DFT results

Task: estimate the transition-state theory on optB88-vdW//r2SCAN+rVV10 result for the reaction HfCl4 → HfCl3* + Cl* on amorphous Al2O3 with 7.2 F per nm² (1.11 nm² cell, gas at 10 Pa) (remark: r2SCAN+rVV10 missed its lab check on sticking probabilities; an unconfirmed saddle; includes a rearrangement of the surface; one patch of a glass that a learned potential made; the product can fall back, so it assumes a further step that takes 1 s; the slab has a lower form; with estimated vibrations).
Answer: log10(net TOF / s⁻¹) at 150 °C, without competing reactions 3.2, log10(net TOF / s⁻¹) at 250 °C, without competing reactions 1.3, log10(net TOF / s⁻¹) at 350 °C, without competing reactions -1.2 and log10(net TOF / s⁻¹) at 450 °C, without competing reactions -2.9

Q: What does transition-state theory on HSE06-D3(BJ)//r2SCAN+rVV10 give for the reaction [C5H6N]* + Ru(tmm)(CO)3 → [C5H6N]Ru(tmm)(CO)2* + CO (Ru(tmm)(CO)3 = tricarbonyl(trimethylenemethane)ruthenium) at a full inhibitor layer of pyridine (bound by pyridine + H* → C5H6N*; 1.4 per nm²) on a-TiO2 slab with 4.1 surface OH per nm² (1.46 nm² cell, gas at 10 Pa) (remark: not checked against measurements; a product has no bond to the surface, and might desorb; from a constrained structure, not a true saddle; one patch of a glass that a learned potential made; other bonds change too; the reference layer relaxed to a lower form; with estimated vibrations)?
A: The log10(net TOF / s⁻¹) at 150 °C, without competing reactions is -22.4, the log10(net TOF / s⁻¹) at 250 °C, without competing reactions is -18.2 and the log10(net TOF / s⁻¹) at 350 °C, without competing reactions is -15.3.

Task: estimate the transition-state theory on r2SCAN+rVV10 result for the reaction [C4H10O3P]* + Ru(chd)(CO)3 → [C4H10O3P]Ru(chd)(CO)2* + CO (Ru(chd)(CO)3 = tricarbonyl(1,3-cyclohexadiene)ruthenium) at a full inhibitor layer of butylphosphonic acid (bound by BuPO3H2 → PC4H10O3* + ½ H2; 5.6 per nm²), less one molecule per cell, on pristine (100) surface of TiN (1.78 nm² cell, gas at 10 Pa) (remark: not checked against measurements; from a constrained structure, not a true saddle; the final products' energy is unknown; with estimated vibrations).
Answer: log10(net TOF / s⁻¹) at 150 °C, without competing reactions -48.2, log10(net TOF / s⁻¹) at 250 °C, without competing reactions -39.5 and log10(net TOF / s⁻¹) at 350 °C, without competing reactions -33.6

Task: estimate the transition-state theory on r2SCAN+rVV10 result for the reaction GeCl4 → GeCl3* + Cl* on bare Ge(100) in the p(2×2) buckled-dimer reconstruction (1.28 nm² cell, gas at 10 Pa) (remark: this method missed its lab check on sticking probabilities; a lower path may exist).
Answer: log10(net TOF / s⁻¹) at 150 °C, without competing reactions 2.5, log10(net TOF / s⁻¹) at 250 °C, without competing reactions 2.1, log10(net TOF / s⁻¹) at 350 °C, without competing reactions 1.9 and log10(net TOF / s⁻¹) at 450 °C, without competing reactions 1.7